Simulation summary

Formula, Symmetry, Case, Functional, Remark, Result
InAlBSb3, Imm2, -, GGA-PBEsol, -, ΔE_f 0.2 eV atom⁻¹
tetragonal Ti2RhSi2, "P4/mbm, tetragonal", -, optB86b-vdW, -, DOS near E_F (about ±0.2 eV) 0.577 states/eV per atom
Y3NiAl3Ge2, P31m, "neutral Ge-on-Al antisite, 27-atom cell, from the pure elements", GGA-PBEsol, -, defect formation enthalpy ΔH_f 0.2 eV
rhombohedral ordered Mg0.5Zn1.5VO4, "R-3m, rhombohedral", -, BEEF-vdW, -, magnetic moment per atom 0.1 μ_B/atom
VPd7, I4/mmm, -, MEAM (force field), without LO-TO splitting, highest optical phonon frequency at Γ 252 cm-1
trigonal TaWS2Se2, "P3m1, trigonal", "neutral Se-on-W antisite defect, 24-atom cell", r²SCAN+D3(BJ), -, DOS near E_F (about ±0.4 eV) 0.439 states/eV per atom
monoclinic ordered LaPd3Sn0.5Ge0.5, "C2/m, monoclinic", -, r²SCAN, -, DOS near E_F (about ±0.4 eV) 0.478 states/eV per atom; Voigt–Reuss–Hill shear modulus 29.43 GPa; isotropic Young's modulus in the Voigt–Reuss–Hill (VRH) scheme 79.76 GPa; highest zone-center phonon frequency of the computed cell 280.4 cm-1; ΔE_mix vs. Imma LaPd3Ge and Imma LaPd3Sn -1.814 meV/atom; Poisson's ratio (Voigt–Reuss–Hill average) 0.355
orthorhombic LaTaN2O, "Fmmm, orthorhombic", -, MS1, -, strong-absorption edge at α = 10 × 10⁴ cm⁻¹ 1.690 eV; R at 589 nm 31.73 %; index of refraction at 589 nm 3.371; k (589 nm) 0.803; index of refraction at 193 nm 2.240; k (193 nm) 1.113